r2SCAN gives the (10-10) surface of Sm3MnAlS7 in P63 (remark: 4f levels left out) an ionization potential of 4.89 eV.